Computed values

Formula; Space group; Case; Method; Remark; Result
MgHg2SSe2 (010); #36; t_film = 10.9 Å; HSE12s; -; calculated band gap 1.90 eV
francium selenide Fr2Se3; #9; O_{i} (q = 0), 30-atom supercell, Se-rich conditions; DFT (PBEsol); -; ΔEf -1.23 eV
YIr2O6; P-31m; (11-20) surface, 10.4 Å film; MACE-MPA-0 (machine-learned potential); not the ground state; surface energy 1.26 J m-2
Ba2LaNbO6; C2/m; -; r2SCAN meta-GGA; -; "calculated max. energy gap near EF 3.625 eV; calculated energy gap between occupied and unoccupied states 3.625 eV"
lutetium oxide LuO2; #12; -; HSE06 hybrid DFT; -; "unit-cell parameter a 6.771 Å; b 3.587 Å; lattice parameter c 6.061 Å"
Ca4Ag2ZnGa intermetallic; #166; (11-20) face, t_film = 12.8 Å; HSEsol; -; calculated band gap 0.00 eV
CoNiCu intermetallic; #99; -; r2SCAN meta-GGA; -; magnetic moment 0.82 μ_B/atom
Ba2Ir2BGe2; C2/m; -; r2SCAN meta-GGA; -; "unit-cell parameter a 11.87 Å; b 4.327 Å; lattice parameter c 7.863 Å; mass per unit volume 8.234 g/cm^3; average nearest-neighbor distance 2.414 Å; ∠(a, c) of the conventional cell 125.5 deg"